Simulation summary

monoclinic hafnium dioxide, Cu–N defect pair (Cu_i–N_O), defect charge 0, O site with CN = 4, host d(O–Hf) = 2.14–2.25 Å
functional: r2SCAN
Bader atomic charge at a single Hf site (distance to defect centre: 2.2 Å): 2.57 e
Hf Bader charge averaged over 2 atoms located 2.3 Å from the center of the defect: 2.59 e
partial charge q from Bader analysis of one O atom 2.4 Å away from the defect center, the lower in signed value of 2 types there: -1.37 e
net Bader charge of one oxygen atom located 2.4 Å from the center of the defect, for the higher-valued of 2 kinds of site there: -1.30 e
O Bader charge averaged over 2 atoms located 2.6 Å from the center of the defect: -1.33 e
Bader atomic charge at a single O site (distance to defect centre: 2.8 Å): -1.28 e

the transition state of the gas-phase protolysis Pt(MeCp)(CH3)2I + HI → Pt(MeCp)(CH3)I2 + CH4, singlet path, step 2 of 2
functional: ωB97X-D3(BJ)
imag. freq. (abs. value): 73 cm-1
Pt–H distance for the extra bond between the two reactants: 1.99 Å
order of the additional platinum-hydrogen bond between the two reacting species from Mayer analysis: 0.19
sum of Hirshfeld charges on the atoms of the first reactant: 0.62 e

SnO2 in non-crystalline form, one triplet O2 molecule, at one cell's bottleneck, in a ring of 5 Sn and 5 O atoms, centred 1.66 Å from the nearest atom of the undisturbed glass, closest contact O to O 2.20 Å
functional: r²SCAN+rVV10
remark: a learned potential made the glass; bonds of the glass change; the search can miss sites where the gas takes an electron or reacts; one of the path's saddles is unconfirmed, so the barrier may be too low
length of the activated jump: 4.7 Å
max net atomic shift over the hop (glass atoms only): 1.4 Å

antipolar orthorhombic (Pbca) ZrO2 with S on 1.56% of the anion sites, relaxed lattice, Zr32O63S simulation cell
functional: PBEsol
remark: not checked against measurements
shortest pseudocubic lattice parameter: 5.039 Å
second-longest pseudocubic lattice parameter: 5.080 Å
longest pseudocubic axis: 5.267 Å

zincblende gallium monoarsenide, Si–Mg defect pair (Si_Ga–Mg_Ga), charge 0, atom: Si with 4 As at 2.35 to 2.40 Å, part of the defect
functional: PBEsol ΔSCF on r²SCAN geometries
remark: such values missed their lab check; one k-point can split like atoms by about 0.3 eV; the frozen core may make Si's shifts 10 to 20% too large; less sure, as charge may have moved towards the hole
Si 2p core-level shift with respect to Si_Ga in the +1 charge state: -0.25 eV

N adsorbed on Si/Ti-terminated TiSi(210), axes b < c < a, 1.0 N atoms/nm², most stable site
functional: rev-vdW-DF2
max. host atom displacement: 0.18 Å
energy cost of distorting the host lattice: 0.30 eV

Ru(0001) with one hcp-bound O atom per four top-layer Ru atoms (2×2 periodicity), C atom (bonded to H, 2 C and Ru; one of 5 alike) of intact adsorbed (benzene)(1,3-cyclohexadiene)ruthenium, surface concentration Γ = 0.99 nm⁻²
functional: PBEsol ΔSCF on r²SCAN+rVV10 geometries
remark: its lab check passed, but had no case like this; partly dissociated, with a bond stretched by over 18%; at best metastable, as a reacted form is lower
EB(C 1s) (EF = 0, calibrated to one experimental line): 284.38 eV

SiO2(101) (α-cristobalite, 4.9 single silanols/nm²), band of the bend of OH bonded to Hf and Si (one mode per cell) at the reacting site after the step O-HfCl3* + MeOH → O-HfCl2(OMe)* + HCl (earlier: HfCl4 binds at O-H and loses Cl as HCl), in-plane cell area of 1.6 nm²
functional: rev-vdW-DF2
remark: such values missed their lab check in r2SCAN+rVV10; the product may have lower forms
ν̃_harm: 1037 cm-1

single V atom on free-standing monolayer 1H-MoSe2 with one Se of the top layer substituted by O
functional: rev-vdW-DF2 on r²SCAN+rVV10 geometries
remark: not checked against measurements; a trap on the path costs more to leave; assumes that the spin changes freely
Eb(top→bottom) through the sheet, referenced to the landing site: 1.42 eV
ΔE‡ for upward passage through the sheet, relative to the landing site on the lower face: 1.06 eV

am-Ga2O3, Ga atom (bonded to 5 O; 3.97 Å from the defect) at interstitial H (charge -1; as H on metal; nearest metals Ga at 1.5 Å, Ga at 2.6 Å, Ga at 3.4 Å, Ga at 3.4 Å and Ga at 3.5 Å)
functional: r2SCAN
remark: such values missed their lab check; a learned potential made the glass; usually not the lowest form at this charge; the sign means little, as η is near 1
⁷¹Ga quadrupole coupling constant (C_Q): 6.6 MHz
asymmetry ηQ of the quadrupole coupling tensor: 0.98

titanium carbosilicide (Ti3SiC2) (No. 194), Ta at an interstitial site
functional: r2SCAN
remark: not checked against measurements; it pushes an atom of Ti off its site
solution energy of Ta relative to bulk Ta: 2.44 eV

Ti2AlC (No. 194), (11-20) surface, MAX-phase structure, 12.2 Å slab, relaxed in the 1×1 cell, cut between atomic planes 1.53 Å apart, with Ti, Al and C outermost on both sides, for the C atom 1.44 Å below the outermost atom
functional: r2SCAN
remark: may depend on the slab's thickness; r2SCAN probably overstates the clean faces' magnetism
out-of-plane displacement Δz from the bulk site (positive outward): 0.06 Å
lateral atomic relaxation from the bulk-truncated position: 0.00 Å
QTAIM atomic charge: -2.08 e
minimum C-Ti distance: 2.059 Å
magnetic moment on the atom: 0.02 Bohr magnetons

amorphous phase of In-Ga-Zn-O with 2:3:1 cation stoichiometry, O atom (bonded to 2 In, 1 Ga and 1 Zn; 2.98 Å from the defect) at an O vacancy holding one H (charge -1; as H on metal; the missing O was bonded to 2 In, 1 Ga and 1 Zn; nearest metals In at 2.1 Å, Zn at 2.1 Å, Ga at 2.3 Å, In at 2.9 Å and Ga at 3.4 Å)
functional: r2SCAN
remark: such values missed their lab check; a learned potential made the glass; it may ionize in a larger cell; metals trap two of the electrons, and in HSE06 such forms are almost never as stable as charge +1
C_Q (e²qQ/h) of ¹⁷O: 5.12 MHz
asymmetry ηQ of the quadrupole coupling tensor: 0.27

O-deficient site (V_O) with added H close to the a-La2O3/a-SiO2 interface, at a depth of 0.5 Å in amorphous La2O3 from interface 1
functional: HSE06
remark: one site in one model; the defect moves or rebonds away from this site; a lower state of another sort isn't counted; a lower structure may be missing; the passivant doesn't stay bonded at the defect; includes a wider rearrangement of the stack; an unsure charge correction; not checked against measurements
binding energy with respect to atomic H (positive = exothermic binding), q = +2 → +2: 3.94 eV

post-reactive complex for Zr(CH3)2F2 + Al(CH3)3 → Zr(CH3)3F + Al(CH3)2F (ligand exchange, gas phase), singlet state
functional: ωB97X-D3(BJ)
entropy difference ΔS vs. free reactants (298 K, 1 bar): -177.1 J/(mol K)
F–Al distance for the extra bond between the two reactants: 1.81 Å
order of the additional fluorine-aluminum bond between the two reacting species from Mayer analysis: 0.59
sum of Hirshfeld charges on the atoms of the first reactant: 0.03 e

the gas-phase protolysis WCl5 + HBr → WBrCl4 + HCl
functional: r²SCAN-D4//ωB97X-D3(BJ)
remark: the same calculation in ωB97M-V missed its lab check on activation energies; the saddle lies below the separated products; strong spin-orbit coupling is left out
activation enthalpy ΔH‡ at 298 K for the doublet pathway from isolated reactants: -4.6 kJ/mol

4H-SiC (P63mc), interstitial Ru, 4H polytype, charge +1, spin 1/2, about Cs symmetry, nucleus: Si with 4 C at 1.86 to 1.93 Å and 1 Ru at 2.63 Å, 2.63 Å from the atom with the most spin
functional: PBEsol on HSE06 geometries
site spin magnetisation (Voronoi-cell integration): 0.010 electrons

clean GaN(10-10), O atom (bonded to H and C, and to Ga of the surface) of intact adsorbed MeOH, surface concentration Γ = 1.01 nm⁻²
functional: HSE06 ΔSCF on r²SCAN+rVV10 geometries
remark: not checked against measurements; at best metastable, as a reacted form is lower
O 1s core-level shift relative to O bonded to H and C in gas-phase methanol: 0.38 eV

aqueous Si(OSiH3)F2-OSiH3 + HF2⁻ reaction (Si–O cleavage, SiO2 cluster model), extra explicit waters: 6, etchant: 1 M, mechanism: associative
functional: PBE0-D3(BJ)/SMD//B3LYP-D4
remark: this method missed its lab check; the change with temperature is unreliable
log10 k (Eyring, per bond, k in s⁻¹, 80 °C, 1 M etchant): 5.0

α-quartz germanium oxide (No. 152), Al-on-Ge substitution, charge 0, spin 1/2, about C1 symmetry, nucleus: Ge with 4 O at 1.71 to 1.75 Å, 3.48 Å from the atom with the most spin
functional: r²SCAN on HSE06 geometries
remark: HSE06, which gave the structure, may spread the hole too far
⁷³Ge NQCC (eQV_zz/h): 15.5 MHz
site spin magnetisation (Voronoi-cell integration): -0.001 electrons

CH3 loss from Si(CH3)3(OC(CH3)(CHC(CH3)(O)))* to give Si(CH3)2(OC(CH3)(CHC(CH3)(O)))* and CH3* on Pt(111)
functional: r²SCAN+rVV10//rev-vdW-DF2
remark: not checked against measurements
reaction energy relative to isolated adsorbed species, without coadsorbate interactions: -1.31 eV

α-Ga2O3 (R-3c) with Ce on 6.25% of the Ga sites (2.6×10²¹ cm⁻³), periodic array of neutral dopants, at the undoped r2SCAN lattice, no spin-orbit coupling
functional: r2SCAN
remark: the same calculation in HSE06 missed its lab check; the band is ill-defined, so it's taken as rigid; dopant states pin the Fermi level, so the carrier count is an estimate
EF − E_VBM: 4.318 eV

reactant-side complex in the gas-phase protolytic ligand exchange NbI5 + (CH3)2NNH2 → Nb(CH3N(CH3)NH)I4 + HI, singlet state
functional: ωB97M-V//ωB97X-D3(BJ)
remark: not checked against measurements
enthalpy minus the summed enthalpies of the isolated reactants, all at 298 K: -95.7 kJ/mol

1T-HfS2 (P-3m1), interstitial Mn, with the pure elements as reservoirs
functional: HSE06
remark: a lower state may be missing; a hybrid suits this metal reservoir poorly; not checked against measurements
energy of defect formation with the Fermi level at the gap centre: -2.33 eV
energetically most favorable charge state, Fermi level halfway between VBM and CBM: 2 e
formation energy E_f of the defect with charge +2 for a Fermi level at the top of the valence band: -4.19 eV
formation energy E_f of the defect with charge +1 for a Fermi level at the top of the valence band: -2.51 eV